DFT results

Crystal	System	Method	Remark	Projectile nearest-neighbour distance after 65 fs [Å]	Projectile nearest-neighbour distance after 85.4 fs [Å]	Projectile nearest-neighbour distance after 139.3 fs [Å]	Projectile nearest-neighbour distance after 223.3 fs [Å]	Projectile nearest-neighbour distance after 301.3 fs [Å]	Projectile nearest-neighbour distance after 367.3 fs [Å]
bromine-terminated silicon (100) in the 2×1 reconstruction (one Br at each end of every dimer)	one impact of a neutral 25 eV Xe atom, perpendicular incidence, path 0.93 Å from Br lying 2.1 Å above the top and 0.70 Å from Si lying at the top itself, slab temperature 0 K, depths referenced to the highest host atom, positive downward	r2SCAN molecular dynamics	one trajectory, not a mean	2.62	2.93	2.97	3.01	3.57	4.18